Computed values

compound  symmetry  functional  result
BaCaVF6  #163  r2SCAN+U  nearest neighbours (V–F) 2.09 Å; nearest neighbours (Ca–F) 2.25 Å; nearest neighbours (Ba–F) 2.62 Å
VCo3In2  #123  r2SCAN  nearest neighbours (V–Co) 2.49 Å; nearest neighbours (Co–In) 2.68 Å
C10H23N2O2PS2  #2  r2SCAN+rVV10  nearest neighbours (H–N) 1.01 Å; nearest neighbours (C–H) 1.09 Å; nearest neighbours (C–N) 1.33 Å; nearest neighbours (C–O) 1.47 Å; nearest neighbours (P–O) 1.58 Å; nearest neighbours (C–S) 1.69 Å
Ta4Nb2Ge3C3  #15  r2SCAN  nearest neighbours (Ta–C) 2.19 Å; nearest neighbours (Nb–C) 2.23 Å; nearest neighbours (Nb–Ge) 2.69 Å
ordered In0.5GaAl0.5Se3  #15  r2SCAN+rVV10  nearest neighbours (Ga–Se) 2.37 Å; nearest neighbours (Al–Se) 2.53 Å; nearest neighbours (In–Se) 2.68 Å
Sc2VPt9  #123  r2SCAN  nearest neighbours (Pt–Pt) 2.74 Å; nearest neighbours (V–Pt) 2.74 Å; nearest neighbours (Sc–Pt) 2.79 Å
MgPd14Bi  #123  r2SCAN  nearest neighbours (Pd–Pd) 2.76 Å; nearest neighbours (Mg–Pd) 2.79 Å; nearest neighbours (Pd–Bi) 2.81 Å
Ca2Ni3Ga4  #69  r2SCAN  nearest neighbours (Ni–Ga) 2.42 Å; nearest neighbours (Ca–Ga) 2.99 Å
C13H22O2  #4  r2SCAN+rVV10  nearest neighbours (H–O) 0.99 Å; nearest neighbours (C–H) 1.08 Å; nearest neighbours (C–C) 1.33 Å
Ba2Mg12In7  #147  r2SCAN  nearest neighbours (Mg–In) 2.95 Å; nearest neighbours (Ba–In) 3.65 Å
Zr6FeZn  I4/mmm  r2SCAN  nearest neighbours (Zr–Fe) 2.85 Å; nearest neighbours (Zr–Zn) 2.85 Å; nearest neighbours (Zr–Zr) 3.17 Å
Co5Pt7  #8  r2SCAN  nearest neighbours (Co–Co) 2.51 Å; nearest neighbours (Co–Pt) 2.54 Å; nearest neighbours (Pt–Pt) 2.65 Å